Computed values

Q: What does r2SCAN meta-GGA give for a pair of substitutional molybdenum (replacing aluminum) and interstitial oxygen atoms in aluminum (space group Fm$\bar{3}$m, No. 225) (108-site supercell) (remark: not checked against measurements; may not be converged with the k-mesh)?
A: The maximum binding energy among the configurations examined (attraction positive) is 0.051 eV.

Q: What does DFT (PBEsol) give for the ⟨100⟩ edge dislocation in V (space group Im-3m) (Burgers vector ⟨100⟩, line along ⟨011⟩, glide plane (011), dipole array with cores 19 Å apart) (remark: not checked against measurements)?
A: The (ΔV/V$_{bulk}$)_min of the atomic Voronoi cells at the core is -10.5 % and the max[(V$_{Voronoi}$ − V$_{bulk}$)/V$_{bulk}$] over core atoms is 21.8 %.

Q: What does HSE06-D3(BJ) on r2SCAN+rVV10 geometries give for one Ar atom on free-standing graphene with a divacancy whose 4 rim atoms are replaced by O (remark: r2SCAN+rVV10 missed its lab check on the few such cases measured)?
A: The physisorption energy (negative if bound) is -0.105 eV.

Q: What does scalar-relativistic r2SCAN give for a two-atom system of uncharged Zn and Ba in free space (lowest electronic state found)?
A: The E$_{HOMO}$ at R = 2.2 Å is -2.52 eV, the E$_{HOMO}$ at R = 2.4 Å is -2.34 eV, the E$_{HOMO}$ at R = 2.6 Å is -2.91 eV, the E$_{HOMO}$ at R = 2.8 Å is -2.90 eV, the E$_{HOMO}$ at R = 3 Å is -2.75 eV and the E$_{HOMO}$ at R = 3.25 Å is -2.59 eV.